BaCuAs (P-6m2); DFT (PBEsol); shear modulus (Hill average) 36.94 GPa; Young's modulus (Hill average) 91.70 GPa; elastic constant C11 122.4 GPa; elastic constant C12 39.64 GPa; elastic constant C13 28.66 GPa; elastic constant C33 98.01 GPa
Ga1 Pt1 Sc1 (#189); PET-MAD-S 1.6 (machine-learned potential); shear modulus (Hill average) 41.93 GPa; Young's modulus (Hill average) 112.5 GPa; elastic constant C11 204.2 GPa; elastic constant C12 97.65 GPa; elastic constant C13 108.4 GPa; elastic constant C33 109.8 GPa
As4 Au4 Ca1 Sr3 (#12); DFT (PBEsol); shear modulus (Hill average) 34.54 GPa; Young's modulus (Hill average) 88.00 GPa; highest zone-centre vibration of the computed cell 204.5 cm⁻¹; Poisson's ratio (Hill average) 0.274; longitudinal speed of sound in a polycrystal 3.680 km/s; transverse speed of sound in a polycrystal 2.053 km/s
Ta4Pd5Au (Cmmm); PET-OMat-S (machine-learned potential); shear modulus (Hill average) 64.02 GPa; Young's modulus (Hill average) 171.8 GPa; Poisson's ratio (Hill average) 0.341; longitudinal speed of sound in a polycrystal 4.250 km/s; transverse speed of sound in a polycrystal 2.086 km/s; elastic Debye temperature 274.5 K